{"formula": "zinc-blende SiGe", "case": "complex of a C atom occupying a Si lattice site and a H interstitial defect, an ordered alloy, charge 0, spin 1/2, about C3v symmetry, nucleus: Ge with 4 Si at 2.39 to 2.40 Å, 3.65 Å from the atom with the most spin, mean of 3 alike", "xc": "DD-PBE0 on HSE06 geometries", "remark": "the isotropic part lacks core polarization", "isotropic ⁷³Ge hyperfine coupling a [MHz]": -17.1, "axial ⁷³Ge hyperfine coupling b (A∥ = a + 2b) [MHz]": -1.48}